According to DFT (PBE), Mn on the Ga site in a sheet of NiGa2S4 (1-in-8 replacement) (remark: not the ground state) has a lattice constant a of 3.653 Å, a height between the outermost atoms of 8.968 Å, a mean distance from the doped site to its 4 nearest neighbours of 2.362 Å and a change in area per atom of -0.534 %.
At the DFT (LDA) level, the (100) surface of AgInCuSn (space group Pmn21) (4.1 Å film) (remark: doubtful) shows a density of states within about 0.2 eV of the Fermi level of 0.456 states/eV per atom.
According to PBE+D3(BJ), a 2D sheet of trigonal MoSSe (space group P-3m1) (5-layer stack) (remark: doubtful) has an electron affinity of 4.57 eV.
At the PBE+D3(BJ) level, a 2D sheet of monoclinic ZrSnSe4 (space group C2/m) (2-layer stack) shows a cleavage energy of 0.41 J/m².
At the DFT (PBEsol) level, the (11-20) face of rhombohedral In5As4Sb (space group R3m) (d_slab = 8.7 Å) shows a calculated smallest direct gap of 0.787 eV.
According to DFT (PBEsol), MgCdZn2Ge2O8 (space group Imm2) has a mean electron effective mass of 0.24 electron masses.
At the DFT (PBEsol) level, a neutral Se vacancy (next to 3 Ge and 3 Sb) in a sheet of Ge2Sb2Se5 (pure-element reservoirs, 36-atom supercell) shows a formation energy of 2.04 eV.
According to DFT (PBEsol), trigonal Si2SbAs3O14 (space group P3) has a formation energy of -1.40 eV per atom.